Calculated properties

Compound & Space group & Method & Volume [Å^3/atom] \\
\hline
Ag2InGaS4 & I-42m & DFT (r2SCAN) & 23 \\